Simulation summary

r²SCAN run on fergusonite LaNbO4 (C2/c) finished: minimum first-shell distance around O = 1.852 Å, longest O bond length in the first coordination shell = 1.905 Å
r²SCAN run on Mg3ZnO4 (magnesium zinc oxide) (C2/m) finished: minimum first-shell distance around O = 2.091 Å, longest O bond length in the first coordination shell = 2.138 Å
HSE run on CuNiGe3O8 (Cm) finished: minimum first-shell distance around O = 1.821 Å, longest O bond length in the first coordination shell = 2.114 Å
HSE06+D3 run on RuO4 (ruthenium oxide) (C2/c) finished: minimum first-shell distance around O = 1.670 Å, longest O bond length in the first coordination shell = 1.670 Å
r²SCAN+D3(BJ) run on beta-V2O5 (P21/m), +2.4% biaxial strain in the (001) plane (remark: doubtful) finished: minimum first-shell distance around O = 1.561 Å
r²SCAN run on SrLaO4 (strontium lanthanum oxide) (Cm), +2.25% biaxial strain in the (100) plane, other dimensions held (remark: doubtful: two programs disagree under PBEsol) finished: minimum first-shell distance around O = 1.364 Å
HSE run on Li5CuO4 (C2/m) finished: minimum first-shell distance around O = 1.840 Å, longest O bond length in the first coordination shell = 1.971 Å
r²SCAN+D3(BJ) run on CdSbO2F (P21/m) finished: minimum first-shell distance around O = 1.957 Å, longest O bond length in the first coordination shell = 2.136 Å
r²SCAN run on beta-Ga2O3 finished: minimum first-shell distance around O = 1.834 Å, longest O bond length in the first coordination shell = 2.076 Å
r²SCAN run on α-O3W (P4/ncc) (remark: doubtful) finished: minimum first-shell distance around O = 1.739 Å
r²SCAN run on Bi2WO6 (bismuth tungsten oxide) (Aea2), -1.5% uniaxial strain along [010] (remark: doubtful: two programs disagree under PBEsol) finished: minimum first-shell distance around O = 1.793 Å
r²SCAN run on NaO3 (P21) finished: minimum first-shell distance around O = 1.340 Å, longest O bond length in the first coordination shell = 1.351 Å